Computed values

We ran PET-OMat-S (machine-learned potential) on trigonal YScInN3 [P3m1, trigonal] (sheared by +2.4% between the [11-20] and [0001] axes) and found that its energy difference ΔE with respect to the unstrained lattice is 1.781 meV atom⁻¹ and its shear stress is 1.818 GPa.